DFT results

When the gas-phase dissociative ionization e⁻ + Nb(NMe2)4 → Nb(NMe2)3⁺ + NMe2 + 2 e⁻ is calculated with B2GP-PLYP-D3(BJ)//ωB97X-D3(BJ) (remark: not checked against measurements), the thermochemical threshold at 0 K is 8.58 eV.
We ran r²SCAN-D4//ωB97X-D3(BJ) on the gas-phase dissociative ionization e⁻ + AlEtCl → AlCl⁺ + C2H5 + 2 e⁻ (remark: not checked against measurements) and found that its thermochemical threshold at 0 K is 10.31 eV.
When the gas-phase dissociative electron attachment e⁻ + HfCpF → HfF⁻ + Cp is calculated with ωB97M-V//ωB97X-D3(BJ) (remark: not checked against measurements; spin-contaminated), the thermochemical threshold at 0 K is 4.28 eV.
When the gas-phase dissociative electron attachment e⁻ + GaH(NMe3) → Ga(NMe3) + H⁻ is calculated with B2GP-PLYP-D3(BJ)//ωB97X-D3(BJ) (remark: not checked against measurements), the thermochemical threshold at 0 K is 2.30 eV.
We ran ωB97M-V//ωB97X-D3(BJ) on the gas-phase dissociative electron attachment e⁻ + SiCl(NMe2) → Si(NMe2)⁻ + Cl (remark: not checked against measurements; a ground state's spin is unsure) and found that its thermochemical threshold at 0 K is 4.56 eV.
When the gas-phase dissociative ionization e⁻ + SiMe2(OtBu) → SiMe(OtBu) + CH3⁺ + 2 e⁻ is calculated with ωB97M-V//ωB97X-D3(BJ) (remark: not checked against measurements), the thermochemical threshold at 0 K is 11.83 eV.
When the electron-induced dipolar dissociation of gaseous CaI2 into I⁻ and CaI⁺ is calculated with CCSD(T)//ωB97X-D3(BJ) (remark: not checked against measurements), the thermochemical threshold at 0 K is 6.72 eV.
When the gas-phase ion-pair formation e⁻ + Hacac → CH3C(OH)CHCO⁺ + CH3⁻ + e⁻ (parent molecule: acetylacetone (enol)) is calculated with ωB97M-V//ωB97X-D3(BJ) (remark: not checked against measurements), the thermochemical threshold at 0 K is 9.92 eV.
We ran r²SCAN-D4//ωB97X-D3(BJ) on dissociative electron ionisation of an isolated WOBr2 molecule into WOBr⁺, atomic bromine and 2 outgoing electrons (remark: not checked against measurements; a ground state's spin is unsure) and found that its thermochemical threshold at 0 K is 12.47 eV.
When dissociative electron ionisation of an isolated CuCl(OH2) molecule into Cu(OH2)⁺, atomic chlorine and 2 outgoing electrons is calculated with PBE0-D3(BJ)//ωB97X-D3(BJ) (remark: not checked against measurements), the thermochemical threshold at 0 K is 10.96 eV.
When the ionizing collision of an electron with a free AlHCl molecule producing AlH + Cl⁺ + 2e is calculated with r²SCAN-D4//ωB97X-D3(BJ) (remark: not checked against measurements), the thermochemical threshold at 0 K is 17.02 eV.
We ran CCSD(T)//ωB97X-D3(BJ) on the gas-phase dissociative electron attachment e⁻ + InMe(OSiH3) → In(OSiH3) + CH3⁻ (remark: not checked against measurements) and found that its thermochemical threshold at 0 K is 0.43 eV.